Calculated properties

transition-state theory on r2SCAN+rVV10 predicts that the reaction O-[C3H9Si]* + MoO2Cl2 → O-MoOCl2(O[C3H9Si])* at a full inhibitor layer of (dimethylamino)trimethylsilane (bound by SiMe3(NMe2) + H* → SiC3H9* + C2H7N; 2.5 per nm²) on a-Si2N2O surface with 1.7 NH2 nm⁻², 3.4 OH nm⁻² and 3.4 NH nm⁻² (1.18 nm² surface unit cell, gas-phase pressure of 10 Pa) (remark: not checked against measurements; its edge-sharing tetrahedra may be unusually reactive; one patch of a glass that a learned potential made; the slab has a lower form; with estimated vibrations) has a log10 of the pre-exponential factor for the reaction from the adsorbed state in s⁻¹ at 400 °C of 11.1 and a log10 of the surface reaction rate constant relative to the adsorbed state, k in s⁻¹, T = 400 °C of -1.5.
r2SCAN+rVV10 gives the reaction H2 → H* + H* (with one H going to the surface's N) on pristine TiN(100) (simulation cell cross-section 1.16 nm²) a dTS(H–N) of the bond formed in the reaction of 1.24 Å, a H-H separation in the transition state, bond broken in the reaction of 1.15 Å and a lower bound for the imaginary normal-mode frequency of the first-order saddle point of 1107 cm^-1.
r2SCAN with a full core hole predicts that an O atom (neighbours Ga at 1.95 Å (which has 5 O), Zn at 2.00 Å (4 O), In at 2.10 Å (5 O), In at 2.35 Å (6 O)) in amorphous indium gallium zinc oxide with an atomic ratio of In:Ga:Zn = 3:1:1 (pristine, quenched model 2, 1 eV broadening, energies calibrated against the measured ZnO peak) (remark: not checked against measurements; a learned potential made the glass) has a σ_peak (O K-edge absorption, 1st of 2 peaks) of 1.38 Mb and an O K-edge XAS intensity at the top of peak 2 of 2 (as a cross section) of 0.73 Mb.
ωB97M-V//PBE0-D3(BJ) gives the gas-phase reaction MoOBr → MoBr + O (remark: not checked against measurements) an enthalpy change for the reaction at 298 K of 583.1 kJ/mol.
r2SCAN+rVV10 gives a cubic AlN (100) slab model (rock salt, Fm-3m, 9 cation layers, no substrate) (adsorbate-free) (remark: not checked against measurements) a mean bond length in cation plane 1 from each surface, averaged over both sides of 2.011 Å, a mean bond length in cation plane 2 from each surface, averaged over both sides of 2.022 Å, a mean bond length in cation plane 3 from each surface, averaged over both sides of 2.015 Å, a mean bond length in cation plane 4 from each surface, averaged over both sides of 2.016 Å and a mean bond length in cation plane 5 from each surface, averaged over both sides of 2.015 Å.
r2SCAN+rVV10//rev-vdW-DF2 predicts that O3(ads) on Rh(111) with an initial acetylacetonate coverage of 1.3 per nm² (1.57 nm² cell, acac: acetylacetonate) (remark: the same calculation in rev-vdW-DF2 missed its lab check on clean surfaces; the energy of spin polarization is rev-vdW-DF2's; an adsorbed state may be short-lived; only a state on top of the layer, and a chemisorbed one may have been missed; it may split as it lands; the slab's lower magnetic state isn't used) has an E_ads (negative if bound) of -0.52 eV.
LAK on r2SCAN geometries gives an O atom (neighbours Zn at 1.87 Å (which has 3 O), Ga at 1.94 Å (5 O), In at 2.16 Å (6 O), In at 2.56 Å (5 O); 2.57 Å from the defect) at an O vacancy (charge +1; the missing O was bonded to 2 In and 1 Zn; nearest metals Zn at 1.9 Å, In at 2.0 Å, In at 2.0 Å, Ga at 3.3 Å and Zn at 3.6 Å) in amorphous InGaZnO4 (cooled at 3 K/ps) (remark: a learned potential made the glass; this form is never the stable one in HSE06) a site-projected s spin magnetisation (PAW sphere) of 0.006 electrons and a p spin population ρp inside the atom's PAW sphere of 0.047 electrons.
ωB97M-V/C-PCM//B3LYP-D4 gives wet-chemical Ge-H bond oxidation by aqueous H2O2 in a Ge(SiH3)2F-H cluster representing SiGe (3 more waters included explicitly, 1 mol dm⁻³ etchant, oxidation proceeds stepwise) (remark: this method missed its lab check; probably too high, as this functional overestimates saddles with a long O-O bond; ωB97M-V's barriers for Ge and SiGe are far above those from measured etch rates) a ΔG‡(25 °C, largest rise from reactants or any earlier minimum) of 142.8 kJ/mol and a log10 of the reaction rate per bond in 1/s from the Eyring equation at 25 °C with 1 M etchant of -12.2.